Computed values

## Ru(0001) (clean), band of the C-O stretch of CO bonded to Ru (one mode per cell) at the reacting site after the step Ni(CO)4 → Ni(CO)3* + CO*, in-plane cell area of 1.0 nm²
r2SCAN+rVV10 results
remark: not checked against measurements; the product may have lower forms
infrared intensity (per cell, field normal to the surface): 100 km/mol

## OH-terminated α-cristobalite SiO2(101) with 4.9 single Si-OH groups per nm², band of the Si-O stretch of OH bonded to Si (mixed with the motion of the slab's own bonds; the lower in wavenumber of 2 such; 3 modes per cell) at the reacting site after the step O-SiMe3* + MoO2Cl2 → O-MoO2Cl* + SiMe3Cl (earlier: SiMe3(NMe2) binds at O-H and loses NMe2 as HNMe2), in-plane cell area of 1.6 nm²
r2SCAN+rVV10 results
remark: not checked against measurements; the product may have lower forms
infrared intensity (per cell, field normal to the surface): 160 km/mol